Calculated properties

O8 Sc1 Si2 Ta1 in #119, germanium-on-silicon substitution (site 1 of 2), 1 in 6 | MACE-MPA-0+D3(BJ) (machine-learned potential) | substitution energy: 3.74 eV
CuGaTe2 in R3m, Pd substituting for Cu, 1 in 7 | PET-OMat-S (machine-learned potential) | substitution energy: 0.01 eV